At the r²SCAN+rVV10 level, the removal of one surface atom as H2O(g) on hydroxylated rutile SnO2(110), with 4.7 terminal OH and 4.7 bridging OH per nm², after adsorbing 3.1 HF per nm² (1.29 nm² cell) (remark: not checked against measurements; an upper bound; sensitive to the slab's thickness) shows a removal energy of the most easily removed site found, with surface species providing any ligands of 0.86 eV. According to HSE06//r²SCAN+rVV10, the removal of one surface atom as SiBr2(g) on initially clean Si(100)-p(2×2) with buckled dimers after adsorption of 10.2 Br atoms per nm² (lateral cell area of 1.18 nm²) (remark: not checked against measurements; a rebuilt layer, which a real surface needn't reach; an upper bound) has a removal energy of the most easily removed site found, with surface species providing any ligands of 1.06 eV. At the r²SCAN+rVV10 level, the removal of one surface atom as TiF4(g) on TiN(111), with a full layer of O in the places of the next N, after adsorbing 19.4 F per nm² (lateral cell area of 0.93 nm²) (remark: not checked against measurements; a rebuilt layer, which a real surface needn't reach; an upper bound) shows a removal energy of the most easily removed site found, with surface species providing any ligands of 1.54 eV. According to r²SCAN+rVV10, the removal of one surface atom as H2O(g) on restructured a-InGaZnO4 with OH groups after adsorption of 5.2 HCl molecules per nm² (lateral cell area of 1.16 nm²) (remark: not checked against measurements; a rebuilt layer, which a real surface needn't reach; an upper bound; one patch of a glass that a learned potential made) has a removal energy of the most easily removed site found, with surface species providing any ligands of 0.80 eV. At the HSE06//r²SCAN+rVV10 level, the removal of one surface atom as InH(g) on initially bare InP(110), after adsorbing 5.4 H per nm² (1.47 nm² cell) (remark: not checked against measurements; an upper bound) shows a removal energy of the most easily removed site found, with surface species providing any ligands of 3.70 eV. According to RPBE//r²SCAN+rVV10, the removal of one surface atom as SiF(g) on Si0.5Ge0.5(100)-(2×1), with one Cl on each dimer atom, after replacing 0.8 Cl per nm² by F (1.23 nm² cell) (remark: not checked against measurements; an upper bound; one random arrangement of the alloy) has a removal energy of the most easily removed site found, with surface species providing any ligands of 4.46 eV. According to rev-vdW-DF2//r²SCAN+rVV10, the removal of one surface atom as SiBr4(g) on α-SiO2(0001) (quartz, bare siloxane termination + 7.0 adsorbed HBr per nm²) (lateral cell area of 1.44 nm²) (remark: not checked against measurements; a rebuilt layer, which a real surface needn't reach; an upper bound) has a removal energy of the most easily removed site found, with surface species providing any ligands of 1.33 eV. According to RPBE//r²SCAN+rVV10, the removal of one surface atom as Mo(g) on Mo(100) surface carrying 5.1 adsorbed sulfur atoms per nm², with no termination before adsorption (lateral cell area of 0.79 nm²) (remark: not checked against measurements; an upper bound; r2SCAN+rVV10's magnetism here may be an artefact) has a removal energy of the most easily removed site found, with surface species providing any ligands of 6.01 eV. At the r²SCAN+rVV10 level, the removal of one surface atom as AlH3(g) on H adsorbed on clean NiAl(110), coverage 8.7 nm⁻² (lateral cell area of 0.92 nm²) (remark: not checked against measurements; an upper bound) shows a removal energy of the most easily removed site found, with surface species providing any ligands of 4.96 eV. According to rev-vdW-DF2//r²SCAN+rVV10, the removal of one surface atom as Cu(g) on Cu(110) surface carrying 2.8 adsorbed bromine atoms per nm², with no termination before adsorption (lateral cell area of 0.72 nm²) (remark: not checked against measurements; an upper bound) has a removal energy of the most easily removed site found, with surface species providing any ligands of 3.84 eV. At the HSE06//r²SCAN+rVV10 level, the removal of one surface atom as ZrF4(g) on initially bare monoclinic ZrO2(-111), after adsorbing 10.5 HF per nm² (1.33 nm² cell) (remark: not checked against measurements; a rebuilt layer, which a real surface needn't reach; an upper bound) shows a removal energy of the most easily removed site found, with surface species providing any ligands of 2.31 eV. At the RPBE//r²SCAN+rVV10 level, the removal of one surface atom as Ni(g) on initially bare Ni(111), after adsorbing 14.4 H per nm² (0.62 nm² cell) (remark: not checked against measurements; an upper bound; its electronic state is in doubt) shows a removal energy of the most easily removed site found, with surface species providing any ligands of 4.96 eV. According to HSE06//r²SCAN+rVV10, the removal of one surface atom as HfCl4(g) on initially clean a-HfO2 after O → 2 Cl exchange at 2.5 O sites per nm² (lateral cell area of 1.20 nm²) (remark: not checked against measurements; a rebuilt layer, which a real surface needn't reach; an upper bound; one patch of a glass that a learned potential made) has a removal energy of the most easily removed site found, with surface species providing any ligands of 4.68 eV. At the r²SCAN+rVV10 level, the removal of one surface atom as AlCl(g) on Al(111) surface carrying 10.9 adsorbed chlorine atoms per nm², with no termination before adsorption (lateral cell area of 0.83 nm²) (remark: not checked against measurements; a rebuilt layer, which a real surface needn't reach; an upper bound) shows a removal energy of the most easily removed site found, with surface species providing any ligands of 2.43 eV. At the HSE06//r²SCAN+rVV10 level, the removal of one surface atom as H2O(g) on hydroxylated cubic bixbyite In2O3(111) (initial bridging OH density 3.4 nm⁻²) at an adsorbed HF coverage of 2.3 nm⁻² (lateral cell area of 1.78 nm²) (remark: not checked against measurements; a rebuilt layer, which a real surface needn't reach; an upper bound) shows a removal energy of the most easily removed site found, with surface species providing any ligands of 1.14 eV. According to rev-vdW-DF2//r²SCAN+rVV10, the removal of one surface atom as GeBr2(g) on initially bare Ge(100), with buckled dimers (p(2×2)), after adsorbing 6.3 Br per nm² (1.28 nm² cell) (remark: not checked against measurements; an upper bound) has a removal energy of the most easily removed site found, with surface species providing any ligands of 2.72 eV.